DFT results

Compound; Space group; System; Theory; Result
MgZnO2; Cm, monoclinic; ε_[100] = -1%, uniaxial; PBEsol; "energy relative to the unstrained structure 0.466 meV per atom; uniaxial normal stress (compression negative) -1.124 GPa"
Sc4AlN5; R-3m, rhombohedral; shear strain of +1.2% between the [11-20] and [1-100] directions; SevenNet-0+D3(BJ) (machine-learned potential); "energy relative to the unstrained structure 0.514 meV per atom; τ 1.301 GPa"
Si2GeSn; P-4m2, tetragonal; biaxially strained by -1% in the (001) plane; GFN1-xTB (tight binding); "energy relative to the unstrained structure 1.415 meV per atom; mean in-plane stress σ∥ (positive = tensile) -0.852 GPa"
Nb2AsP; Imm2; +2% uniaxial strain along [001], other dimensions held; SevenNet-0 (machine-learned potential); "energy relative to the unstrained structure 3.750 meV per atom; uniaxial normal stress (compression negative) 3.375 GPa"